{"compound": "La2Co3RuGe4", "space_group": "P-4m2", "method": "r2SCAN", "density of states within about 0.4 eV of the Fermi energy [states/eV per atom]": 0.575, "spin polarization near EF [%]": 7.47, "highest spin moment of any atom [μB]": 0.902}